Computed values

crystal & case & functional & remark & result \\
\hline
missing O atom with 2 F atoms added, near the boundary of amorphous Al$_2$O$_3$ on amorphous InGaZn$_4$O$_7$ & within non-crystalline Al$_2$O$_3$, 0.2 Å from interface no. 1 & HISS & one site in one model; not checked against measurements & energy released on binding 2 free F atoms at constant charge 0 10.13 eV; −ΔE for the capture of 2 free F atoms, E$_F$ at the CBM of a-InGaZn$_4$O$_7$ 10.13 eV \\
missing O atom with 2 F atoms added, near the boundary of amorphous Al$_2$O$_3$ on amorphous In$_3$GaZn$_2$O$_8$ & within non-crystalline In$_3$GaZn$_2$O$_8$, 0.4 Å from interface no. 1 & DFT-r2SCAN & one site in one model; a lower structure may be missing; not checked against measurements & total energy gain from adding 2 free F atoms, with the Fermi level at the top of the valence band of amorphous In$_3$GaZn$_2$O$_8$ 6.21 eV; E$_B$ (positive = exothermic binding) from 2 atomic F, midgap E$_F$ in a-In$_3$GaZn$_2$O$_8$ 7.39 eV; −ΔE for the capture of 2 free F atoms, E$_F$ at the CBM of a-In$_3$GaZn$_2$O$_8$ 8.57 eV \\
missing O atom with 2 F atoms added, near the boundary of amorphous Al$_2$O$_3$ on amorphous InGaZnO$_4$ & within non-crystalline InGaZnO$_4$, 6.4 Å from interface no. 1 & HISS & one site in one model; not checked against measurements & energy released on binding 2 free F atoms at constant charge 0 9.19 eV; −ΔE for the capture of 2 free F atoms, E$_F$ at the CBM of a-InGaZnO$_4$ 9.19 eV \\
missing O atom with 2 F atoms added, near the boundary of amorphous HfO$_2$ on amorphous InGaZn$_4$O$_7$ & within non-crystalline HfO$_2$, 1.0 Å from interface no. 1 & HISS & one site in one model; the defect moves or rebonds away from this site; a lower structure may be missing; not checked against measurements & total energy gain from adding 2 free F atoms, with the Fermi level at the top of the valence band of amorphous InGaZn$_4$O$_7$ 2.23 eV; E$_B$ (positive = exothermic binding) from 2 atomic F, midgap E$_F$ in a-InGaZn$_4$O$_7$ 5.63 eV; −ΔE for the capture of 2 free F atoms, E$_F$ at the CBM of a-InGaZn$_4$O$_7$ 9.02 eV \\